[DFT-HSE06] wolframite-type GaTaO4: mean electron effective mass = 0.85 electron masses
[rVV10] SiMnSe4 (space group #12), (100) in-plane biaxial strain of +0.5%: computed band gap = 0.00 eV
[GW (G0W0@HSE06)] Sb4S3Se2Te (space group P3m1), +1.5% uniaxial strain along [1-100], other dimensions held: computed smallest direct gap = 0.838 eV
[DFT-HSE06] In2Ga2PSb3 (space group #156), external pressure of 4 GPa: volume = 27.8 Å³ per atom
[optPBE-vdW] Ga3Al2P4Bi (space group #160): volume = 23.2 Å³ per atom
[DFT-r2SCAN] La2CuO4 (space group Cmce), -1.5% uniaxial strain along [010]: longest distance from O to its first shell of neighbours = 2.745 Å, mean transverse strain = 0.539 %
[DFT-HSE06] BaSrRhH5 (space group Imm2), +2.4% uniaxial strain along [100]: volume = 15.1 Å³ per atom
[DFT-PBEsol] LiIn3Sb2Te2 (space group P-4m2): volume = 33.5 Å³ per atom
[DFT (LDA)] Ba2Pt4Sn3Bi (space group #115): volume = 23.7 Å³ per atom
[PET-MAD-S 1.6 (machine-learned potential)] TiV2Ge2 (space group P4/mbm): bulk modulus = 143 GPa
[DFT (LDA)] Fe3PtNi2 (space group P3m1), on the lattice of Ru3PtNi2 (remark: doubtful): magnetocrystalline anisotropy (positive for an easy axis) = 0.094 meV/atom, magnetocrystalline anisotropy per volume (positive for an easy axis) = 1.205 MJ/m³
[DFT-r2SCAN] Y2IrCo3 (space group R-3m): volume = 16.2 Å³ per atom
[DFT-PBEsol] TaCo3 (space group P63/mmc): reflectance at 589 nm = 61.46 %, refractive index at 589 nm = 4.830, extinction coefficient at 589 nm = 4.017, refractive index at 193 nm = 1.182, extinction coefficient at 193 nm = 2.738
[DFT-r2SCAN] CaZrN2 (space group #166), P2/m-ordered, unlike-pair fraction 50%: lattice constant a = 3.389 Å, lattice constant c = 16.28 Å, density = 4.982 g/cm³, mean distance to the nearest neighbour = 2.316 Å
[DFT-r2SCAN] Cd3SSe2 (space group #156), under uniaxial strain of +1.2% in the [0001] direction: volume = 27.9 Å³ per atom
[evGW0@PBEsol] Zn3P2O8 (space group #2), uniaxially strained by -2.25% along [010], zero transverse strain (remark: doubtful: the pseudopotential, basis or grid may have caused an error): computed band gap = 6.24 eV
[DFT-PBEsol] ordered Ta0.25Nb0.75N (space group #12): formation energy = -1.35 eV per atom
[CHGNet 0.3.0 (machine-learned potential)] cubic perovskite SrNbO3 (space group Pm-3m), +0.8% biaxial strain in the (111) plane: energy relative to the unstrained cell = 0.821 meV/atom, mean in-plane stress, positive in tension = 1.220 GPa
[DFT-r2SCAN] Zr8C4S (space group P-4m2): density of states within about 0.4 eV of the Fermi level = 0.437 states/eV per atom
[DFT-HSE06] MnCr2SiSe6 (space group #146), (0001) in-plane biaxial strain of +2%: lattice constant a = 6.538 Å, lattice constant c = 17.01 Å, density = 5.228 g/cm³, mean distance to the nearest neighbour = 2.509 Å, shortest distance from Mn to its first shell of neighbours = 2.613 Å, longest distance from Mn to its first shell of neighbours = 2.766 Å
[PET-OMat-S (machine-learned potential)] V5Mo4 (space group #164), lattice parameters set to Nb5Mo4 values: bulk modulus = 91 GPa
[rev-vdW-DF2] Sr2NiO2Br2 (space group #139), FM state: density of states within about 0.4 eV of the Fermi level = 0.431 states/eV per atom, spin polarisation near the Fermi level = -46.60 %, largest spin moment on one atom = 0.543 μB
[DFT-PBEsol] NpAs2 (space group #129): density of states within about 0.2 eV of the Fermi level = 2.205 states/eV per atom, spin polarisation near the Fermi level = 84.96 %, largest spin moment on one atom = 2.850 μB [observed: ordered moment 1.45 μB (single crystal, for Np, ferromagnetic phase below 18 K, moments along c, neutron diffraction)]
[DFT-HSE06] SnSi4C5 (space group P3m1) (remark: doubtful: it includes the strain energy of another functional's geometry): formation energy = 0.03 eV per atom
[r2SCAN+D3(BJ)] Hf3PtS7Se (space group P3m1): volume = 21.6 Å³ per atom
[r2SCAN+rVV10] MoWSi4 (space group P4/nmm), +2% biaxial strain in the (001) plane, other dimensions held: density of states within about 0.4 eV of the Fermi level = 0.097 states/eV per atom
[HSE06+D3] As2SSe2 (space group #166), under uniaxial strain of +1.2% in the [11-20] direction: lattice constant c = 27.72 Å, density = 5.133 g/cm³, mean distance to the nearest neighbour = 2.600 Å, shortest distance from Se to its first shell of neighbours = 2.579 Å, longest distance from Se to its first shell of neighbours = 2.591 Å, mean transverse strain = -0.337 %
[DFT-PBEsol] HfGeW2Si2 (space group #38): formation energy = -0.01 eV per atom
[rVV10] Li2CdGe (space group #225): formation energy = -0.25 eV per atom
[SCAN] BaSnZr2O6 (space group #38): mean electron effective mass = 0.72 electron masses
[OFR2] Ti4Al3 (space group P6/mmm), +1% uniaxial strain along [11-20]: density of states within about 0.2 eV of the Fermi level = 0.567 states/eV per atom
[DFT-HSE06] SrZn2PbTe4 (space group #10): formation energy = -0.67 eV per atom